DFT results

Compound & Symmetry & System & Method & Remark & Result & experimental value \\
\hline
Na4H4ClF7 & Cm & - & hybrid DFT (HSE06) & - & mean distance from F to its nearest neighbour 1.122 Å; mean distance from Cl to its nearest neighbour 1.661 Å & - \\
Li4SeO5 & C2/c & (0 0 1)-oriented surface, film 15.5 angstroms in thickness & hybrid DFT (HSE06) & - & electron affinity 1.77 eV & - \\
Sn2Al3CoSc3 & P31m & gallium dopant on an aluminum site, 1/9 substitution & r2SCAN+SOC & doubtful: it includes the strain energy of another functional's geometry & substitution energy 0.12 eV & - \\
AlGa2BAs4 & Cm & - & PBE0 & - & calculated widest gap near the Fermi level 2.014 eV; calculated gap between filled and empty levels 2.014 eV & - \\
CoFe4Zr5 & P4/mmm & (1 1 0)-oriented surface, film 6.6 angstroms in thickness & DFT (r2SCAN) & - & work function 4.13 eV & - \\
delta-Ni2Al3 & - & - & DFT (LDA) & - & density of states within about 0.4 eV of the Fermi level 0.276 states/eV per atom & - \\
Ir2ZnGa & Fm-3m & In substituting for Ga, 1 in 8 & optB86b-vdW & - & density of states within about 0.4 eV of the Fermi level 0.315 states/eV per atom & - \\
HCrO2 & Cc & neutral chromium vacancy defect, 32-atom host supercell & DSH & - & calculated widest gap near the Fermi level 2.506 eV; calculated gap between filled and empty levels 1.344 eV; net spin moment of the cell 2 μB; largest spin moment on one atom 2.620 μB & HCrO2 (phase not stated): optical gap 3.0 eV (n-type inner layer of passive film on Cr, pH 8.5 buffer, photocurrent spectroscopy) \\
CuPN2 & I-42d & Ir substituting for Cu, 1 in 10 & r2SCAN+rVV10 & - & substitution energy 3.88 eV & - \\
MnCrAs & P4/nmm & vanadium dopant on a manganese site, 1/8 substitution & MACE-MPA-0 (machine-learned potential) & - & substitution energy -0.28 eV & - \\
Ta2MnF12 & P-1 & - & HSEsol & - & largest spin moment on one atom 4.450 μB & - \\
NbIr & P4/mmm & Al substituting for Nb, 6.25% Al & DFT (PBEsol) & - & density of states within about 0.4 eV of the Fermi level 0.795 states/eV per atom & - \\
CuTeSe & P2_13 & - & PET-MAD-S 1.6 (machine-learned potential) & - & volume 21.8 Å³ per atom & - \\
Ir3Se2Te4 & C2/m & (1 1 0)-oriented surface, film 7.7 angstroms in thickness & DFT (r2SCAN) & - & mean distance to the nearest neighbour 2.484 Å; distance between the film's outermost nuclei 7.333 Å; shortest distance between two atoms 2.332 Å & - \\
TiRb2F5 & Immm & (0 1 0)-oriented surface, film 9.5 angstroms in thickness & DFT (LDA) & - & work function 2.46 eV & - \\
Bi2Li5Cs & P3m1 & - & PET-MAD-S 1.6+D3(BJ) (machine-learned potential) & - & volume 27.5 Å³ per atom & - \\
PtZrHfSe6 & Cm & - & hybrid DFT (HSE06) & - & calculated band gap 1.25 eV & - \\
Sr2PbO4-type SnCd2O4 & - & germanium dopant on a cadmium site, 1/8 substitution & DFT (PBEsol) & - & calculated widest gap near the Fermi level 0.527 eV; calculated gap between filled and empty levels 0.527 eV & - \\
MnMoNbTa & P4mm & - & hybrid DFT (HSE06) & - & density of states within about 0.2 eV of the Fermi level 0.643 states/eV per atom; mean Fermi velocity 5.038 10⁵ m/s & - \\
InZn3La & C2/m & - & vdW-DF2 & - & density of states within about 0.4 eV of the Fermi level 0.487 states/eV per atom & - \\
LaCu2Zn4 & I4/mmm & - & HSEsol & - & calculated band gap 0.00 eV & - \\
NaCl-type MnN & - & tungsten dopant on a manganese site, 1/16 substitution & SevenNet-l3i5 (machine-learned potential) & not the ground state & substitution energy -0.19 eV & - \\
IrLiK3O4 & C2/c & - & BEEF-vdW & - & largest spin moment on one atom 1.647 μB & - \\
L12 AlNi3 & - & zinc dopant on a nickel site, 1/24 substitution & MACE-MPA-0 (machine-learned potential) & - & substitution energy -0.09 eV & - \\
CaLi2I4 & C2/m & (1 1 0)-oriented surface, film 13.0 angstroms in thickness & DFT (PBEsol) & - & ionization potential 6.51 eV & - \\
Sc2S & P63mc & Se substituting for S, 1 in 8 & DFT (PBEsol) & - & substitution energy 0.91 eV & - \\
WTa2Zr2C5 & Cm & hafnium dopant on a zirconium site (site 2 of 2), 1/6 substitution & r2SCAN+SOC & - & density of states within about 0.4 eV of the Fermi level 0.281 states/eV per atom & - \\
V3C & Pnma & - & r2SCAN+rVV10 & - & formation energy -0.41 eV per atom & - \\
CsCNSe & Pnma & (1 0 0)-oriented surface, film 12.1 angstroms in thickness & hybrid DFT (HSE06) & - & mean distance to the nearest neighbour 1.834 Å; distance between the film's outermost nuclei 11.99 Å; shortest distance between two atoms 1.173 Å & - \\
Pt19Ir2Rh15 & Cm & mid pair & r2SCAN-L & - & density of states within about 0.4 eV of the Fermi level 1.560 states/eV per atom & - \\
Na4K2Cs2Te3Se & Pm & - & DFT (r2SCAN) & - & energy of mixing from CsKNa2Te2 and CsKNa2Se2 in the P21/m structure 11.33 meV/atom & - \\
Ga4V2Zr & I4/mmm & (1 0 1)-oriented surface, film 12.0 angstroms in thickness & r2SCAN+D3(BJ)-ATM & - & work function 4.68 eV & - \\